Simulation summary

LaScS2 (P4/mmm); HSE; C13: 28.89 GPa; C33: 217.8 GPa; C44: 20.51 GPa; ν_VRH: 0.311; longitudinal sound speed in the polycrystalline material: 5.545 km s⁻¹; S-wave velocity of the polycrystalline material: 2.906 km s⁻¹
SrInClBr2 (P21/m), (001)-plane biaxial strain: +1.2%; WC; calculated Eg: 2.92 eV